DFT results

1. N$_3$Nb$_2$Ta(010) slab in Amm2, #38, film thickness 5.9 Å: PBEsol E$_{vac}$ − E$_F$ 4.18 eV
2. Suzuki-type Cl$_8$MnNa$_6$: PET-OMat-S (machine-learned potential) G$_{Hill}$ 12.20 GPa, E$_{VRH}$ 30.72 GPa, c$_{11}$ 40.07 GPa, c$_{12}$ 11.87 GPa, c$_{44}$ 11.07 GPa, Poisson's ratio (Hill) 0.259